Calculated properties

We ran DFT (PBEsol) on the band of the N-H stretch of hydrogen-bonded NH bonded to two Si (the higher in wavenumber of 2 such; one mode per cell) at the reacting site after the step N-H* + Si(nPr)Cl3 → N-Si(nPr)Cl2* + HCl on β-Si3N4(0001) with 6.0 NH2/nm² and 6.0 NH/nm² (1.5 nm² per periodic cell) (remark: the product may have lower forms) and found that its mean length of the stretching bonds is 1.045 Å.

When Na3AgIn2 (Fd-3m) (r2SCAN structure) is calculated with HSE06 + Boltzmann transport with a constant mean free path (remark: the same calculation in r2SCAN missed its lab check; may not be converged), the apparent carrier density from the size of the mean Hall coefficient at 295 K is 0.921 ×10²² cm⁻³ and the Hall mobility at 295 K per nm of mean free path is 1.96 cm²/(V s).

We ran transition-state theory on ωB97M-V//r²SCAN+rVV10 on the etch step (*Ge)GeF3 + HF(g) → *GeH + GeF4(g) (HF breaking the last Ge-Ge back bond; once the site has reacted with 2 HF) on Si0.5Ge0.5(100)-(2×1) with one H per dimer atom (1.22 nm² slab cell) (remark: r2SCAN+rVV10 missed its lab check on barriers; a lower path may exist; one random arrangement of the alloy) and found that its log10 of the rate of crossing the barrier in s⁻¹ (from the gas at 1 Torr, per free site, 25 °C) is -30.0, its log10 of the rate of crossing the barrier in s⁻¹ (from the gas at 1 Torr, per free site, 250 °C) is -16.1, its log10 of the rate of crossing the barrier in s⁻¹ (from the gas at 1 Torr, per free site, 600 °C) is -8.5, its log10 of the rate constant of crossing the barrier in s⁻¹ (from the adsorbed state, 25 °C) is -26.4, its log10 of the rate constant of crossing the barrier in s⁻¹ (from the adsorbed state, 250 °C) is -9.9 and its log10 of the rate constant of crossing the barrier in s⁻¹ (from the adsorbed state, 600 °C) is -1.1.

We ran PBE0-D3(BJ)//ωB97X-D3(BJ) on gaseous MoH5⁻ (triplet, anion of: molybdenum pentahydride) (remark: the singlet is spin-contaminated, so the true gap is probably about twice this) and found that its electronic energy of the singlet relative to the triplet is 0.31 eV.

We ran HSE06 ΔSCF on r²SCAN+rVV10 geometries on a surface O atom (bonded to 3 Hf, and to Mo of the adsorbate; 1.3 Å below the adsorbate-free surface's top heavy atom) beside the adsorbed product of the step O-H* + Mo(NtBu)2(NMe2)2 → O-Mo(NtBu)2(NMe2)* + HNMe2 on hydroxylated monoclinic HfO2 (-111) facet with 2.3 terminal OH and 2.3 μ-OH groups per nm² (surface coverage 0.76 nm⁻²) (remark: its lab check passed, but had no case like this; the product may have lower forms) and found that its core-level O 1s binding energy (from the vacuum level of the adsorbate-free surface, calibrated to one measured line) is 535.09 eV and its core-level O 1s binding-energy shift (relative to the substrate's own line) is -0.11 eV.

We ran r²SCAN+rVV10 on perovskite SrZrO3 ((001) film at -1% biaxial strain, space group P21/m) (remark: not checked against measurements) and found that its effective coordination number of Zr is 6, its largest displacement of Zr from its ideal site is 0.00 Å and its largest displacement of O from its ideal site is 0.47 Å.

When the reaction O-H* + MoO2Cl2 → O-MoO2Cl* + HCl at a full inhibitor layer of (dimethylamino)trimethylsilane (bound by SiMe3(NMe2) + H* → SiC3H9* + C2H7N; 2.7 per nm²) on amorphous MoO3 surface bearing 4.1 OH groups per square nanometer, a model of the native oxide on Mo metal (in-plane cell area 1.46 nm²) is calculated with rev-vdW-DF2//r²SCAN+rVV10 (remark: not checked against measurements; a surface atom is drawn up, over an unknown barrier; one patch of a glass that a learned potential made), the reaction energy (from the separated reactants to the separated products) is 0.25 eV.

We ran ωB97M-V//ωB97X-D3(BJ) on the gas-phase dissociation SiCpCl⁻ (rearranged) → SiCl⁻ + Cp (remark: not checked against measurements) and found that its dissociation energy at 0 K is 2.51 eV.

When HF2⁻ attack on a Ge(SiH3)(OH)2-SiH3 cluster representing SiGe with Ge–Si bond rupture in aqueous medium (no further explicit waters, etchant at 1 mol/L, associative path) is calculated with B3LYP-D4/C-PCM (remark: this method missed its lab check; with so few waters the separated reactants lie too high, so the etchant seems too reactive; ωB97M-V's barriers for Ge and SiGe are far above those from measured etch rates), the Gibbs energy rise at 25 °C (between the two points that set ωB97M-V's barrier) is 138.8 kJ/mol.

When O-vacancy-assisted migration of O-site N in alpha-Al2O3 (path: the lowest for long-range travel, charge -1) is calculated with r2SCAN meta-GGA (remark: a rival form or path lies close; a doubtful electronic state; not checked against measurements), the migration barrier at a hydrostatic volume change of -1.5% is 5.195 eV, the migration barrier at a hydrostatic volume change of +1.5% is 4.930 eV, the migration barrier at -2% biaxial strain in the (001) plane is 5.421 eV, the migration barrier at +2% biaxial strain in the (001) plane is 4.657 eV, the migration barrier at -1% strain under uniaxial stress along [100] in the most favourable orientation is 5.151 eV and the migration barrier at +1% strain under uniaxial stress along [100] in the most favourable orientation is 5.003 eV.

When Ru(CH3C(CH)C(CH2)CH3)(CO)3 adsorbed on Ru/Si-terminated CsCl-type RuSi(110) is calculated with optB88-vdW//rev-vdW-DF2 (remark: the same calculation in rev-vdW-DF2 missed its lab check), the formation energy (against Ru(s), CH4(g), H2O(g) and H2(g)) is 9.34 eV.

We ran r²SCAN+rVV10 on SiH2(NMe2)2 adsorbed on bare Ir(111) (0.98 intact molecules per nm²) (remark: at best metastable, as a reacted form is lower in r2SCAN+rVV10) and found that its net Bader charge on the adsorbate is 0.26 e and its work function change on adsorption is -1.27 eV.

When an O atom (bonded to 1 In and 2 Ga; 3.06 Å from the defect) at an O vacancy (charge 0; the missing O was bonded to 3 In and 1 Ga; nearest metals In at 1.8 Å, In at 2.0 Å, In at 2.2 Å, Ga at 2.4 Å and Ga at 3.3 Å) in non-crystalline InGaZnO4 is calculated with HSE06 on r²SCAN geometries (remark: such values missed their lab check; a learned potential made the glass), the quadrupole coupling C_Q of ¹⁷O is 5.44 MHz.

When I loss from SiH2I* to give SiH2* and I* on the Si-terminated (10-11) facet of hexagonal-phase MoSi2 is calculated with harmonic transition-state theory on r²SCAN+rVV10//rev-vdW-DF2 (remark: the same calculation in rev-vdW-DF2 missed its lab check on barriers; the surface itself rearranges), the log10 of the forward rate constant in s⁻¹ (200 °C) is 10.5, the log10 of the forward rate constant in s⁻¹ (300 °C) is 10.8, the log10 of the forward rate constant in s⁻¹ (400 °C) is 11.1 and the log10 of the backward rate constant in s⁻¹ (300 °C, per site at unit coverages) is 5.2.

We ran ωB97M-V/SMD//B3LYP-D4 on the first transition state in the aqueous cleavage of the Si-O bond of Si(OSi(OH)3)2F-OSi(OH)3 (a cluster model of SiO2) by water (helped by H3PO4) (3 further explicit waters, etchant at 1 mol/L, associative path; at this point: Si-O forms) and found that its Si-O Wiberg bond order (bond to the leaving group) is 0.71, its intrinsic atomic orbital charge on the central Si is 1.98 e, its intrinsic atomic orbital charge on the leaving O is -1.02 e and its Si-O Wiberg bond order (forming bond) is 0.24.

When an ordered monolayer of the carboxylic acid C13H26O2 (R-COOH → RCOO* + ½ H2, R = dodecyl) on bare (110)-oriented tungsten surface (surface density 4.04 molecules per nm², 2 in each cell) is calculated with rev-vdW-DF2 (remark: this kind of calculation missed its lab check; such tilts were far too large), the mean tilt of the tails from the surface normal is 44 degrees.